amorphous In-Ga-Zn oxide (In:Ga:Zn = 2:2:1), O atom (bonded to 2 In and 2 Zn; 3.15 Å from the defect) at interstitial H (charge -1; as a hydroxyl; nearest metals Zn at 2.5 Å, In at 2.6 Å, In at 2.6 Å, Zn at 2.9 Å and Ga at 3.0 Å) | HSE06 on r²SCAN geometries (remark: such values missed their lab check; a learned potential made the glass; metals trap two of the electrons, and in HSE06 such forms are almost never as stable as charge +1; includes a lasting rearrangement of the glass) | ¹⁷O C_Q: 3.23 MHz
amorphous-phase Ga₂O₃, O atom (bonded to 3 Ga; 2.50 Å from the defect) at an O vacancy holding two H (charge 0; as two H on metals; the missing O was bonded to 3 Ga; nearest metals Ga at 1.7 Å, Ga at 1.9 Å, Ga at 2.1 Å, Ga at 2.9 Å and Ga at 3.2 Å) | r2SCAN (remark: such values missed their lab check; a learned potential made the glass) | ¹⁷O C_Q: 5.57 MHz | asymmetry parameter η of the electric field gradient tensor: 0.34